* Sc2GeN [P63/mmc]: r²SCAN+rVV10 mass density 4.81 g/cc, energy above the lowest-energy combination of other phases 101 meV/atom, cohesive energy 5.81 eV per atom, Fermi-level density of states 0.26 per eV per atom
* intermetallic ZrIrZn [Cmcm, orthorhombic]: PBEsol mass density 11.58 g/cc, energy above the lowest-energy combination of other phases -107 meV/atom, Fermi-level density of states 0.41 per eV per atom
* Ti3NbC [C2/m]: r²SCAN mass density 5.53 g/cc, energy above the lowest-energy combination of other phases 98 meV/atom, cohesive energy 5.97 eV per atom, Fermi-level density of states 0.82 per eV per atom
* cuprite Cu2O: r²SCAN mass density 6.21 g/cc, energy above the lowest-energy combination of other phases 27 meV/atom, cohesive energy 4.03 eV per atom [measured: density = 6 g/cm³ (cubic, 298 K), cohesive energy = 1094.4 kJ/mol, or 3.7809 eV per atom (standard enthalpy of atomisation at 298 K)]
* Hf2CoAl8 [P4/mmm]: r²SCAN mass density 5.92 g/cc, energy above the lowest-energy combination of other phases 6 meV/atom, cohesive energy 4.63 eV per atom, Fermi-level density of states 0.29 per eV per atom
* aluminum rhodium oxide (Al31RhO48) [R3, rhombohedral]: r²SCAN mass density 4.14 g/cc, energy above the lowest-energy combination of other phases 9 meV/atom, cohesive energy 6.39 eV per atom
* hafnium zirconium carbide (Hf4ZrC4) [Cm, monoclinic]: r²SCAN mass density 11.23 g/cc, energy above the lowest-energy combination of other phases 11 meV/atom, cohesive energy 7.84 eV per atom, Fermi-level density of states 0.23 per eV per atom
* Y5Sb4S [I4/m]: r²SCAN mass density 5.67 g/cc, energy above the lowest-energy combination of other phases 22 meV/atom, cohesive energy 4.92 eV per atom, Fermi-level density of states 0.21 per eV per atom
* sodium indium telluride (NaIn5Te8) [P-42m, tetragonal]: r²SCAN+rVV10 mass density 5.21 g/cc, cohesive energy 2.95 eV per atom
* intermetallic TlBi [P21/m, monoclinic]: r²SCAN+rVV10 mass density 11.08 g/cc, energy above the lowest-energy combination of other phases 24 meV/atom, cohesive energy 2.45 eV per atom, Fermi-level density of states 0.50 per eV per atom
* ZnSiN2 [Pmc21, orthorhombic]: r²SCAN mass density 4.92 g/cc, energy above the lowest-energy combination of other phases 53 meV/atom, cohesive energy 4.84 eV per atom
* lanthanum manganese carbide (LaMnC) [P4/nmm, tetragonal]: r²SCAN+rVV10 mass density 6.55 g/cc, energy above the lowest-energy combination of other phases 50 meV/atom, cohesive energy 5.32 eV per atom, Fermi-level density of states 0.65 per eV per atom
* zinc hafnium nitride (ZnHf4N3) [P63/mmc, hexagonal]: r²SCAN mass density 12.60 g/cc, energy above the lowest-energy combination of other phases 62 meV/atom, cohesive energy 6.63 eV per atom, Fermi-level density of states 0.32 per eV per atom
* ZrBr [Fm-3m], no spin: r²SCAN mass density 6.65 g/cc, cohesive energy 3.46 eV per atom, Fermi-level density of states 1.03 per eV per atom
* RhPdB [Fdd2]: r²SCAN+rVV10 mass density 10.18 g/cc, energy above the lowest-energy combination of other phases -15 meV/atom, cohesive energy 5.87 eV per atom, Fermi-level density of states 0.41 per eV per atom
* strontium lead sulfide (SrPb3S4) [Cmmm, orthorhombic]: r²SCAN+rVV10 mass density 6.55 g/cc, energy above the lowest-energy combination of other phases 10 meV/atom, cohesive energy 4.07 eV per atom
* intermetallic SrCu2Ga [R-3m, rhombohedral]: r²SCAN mass density 5.70 g/cc, energy above the lowest-energy combination of other phases -19 meV/atom, cohesive energy 3.38 eV per atom, Fermi-level density of states 0.45 per eV per atom
* bismuth manganese oxide (BiMn2O6) [P-31m, trigonal]: r²SCAN mass density 6.89 g/cc, energy above the lowest-energy combination of other phases -7 meV/atom, cohesive energy 4.60 eV per atom, Fermi-level density of states 0.10 per eV per atom
* Ni16GeSi15O48 [P1]: r²SCAN+U mass density 4.23 g/cc, energy above the lowest-energy combination of other phases 27 meV/atom
* perovskite CrYO3: r²SCAN+rVV10 mass density 5.80 g/cc, energy above the lowest-energy combination of other phases -73 meV/atom, cohesive energy 6.61 eV per atom [measured: density = 5780 kg/m³, or 5.78 g/cm³]
* Ca3PtZn2 [Pnma]: r²SCAN mass density 4.77 g/cc, energy above the lowest-energy combination of other phases 30 meV/atom, cohesive energy 3.02 eV per atom, Fermi-level density of states 0.63 per eV per atom
* Cr3Si-type OsNb3: r²SCAN mass density 11.42 g/cc, energy above the lowest-energy combination of other phases -60 meV/atom, cohesive energy 7.16 eV per atom, Fermi-level density of states 0.65 per eV per atom [measured: density = 11.59 g/cm³]
* Sr2CaWO6 [I4/m]: r²SCAN+rVV10 mass density 6.01 g/cc, energy above the lowest-energy combination of other phases 16 meV/atom, cohesive energy 6.24 eV per atom
* intermetallic TaNi6Al [P63/mmc, hexagonal]: r²SCAN mass density 10.16 g/cc, energy above the lowest-energy combination of other phases 9 meV/atom, cohesive energy 5.34 eV per atom, Fermi-level density of states 0.15 per eV per atom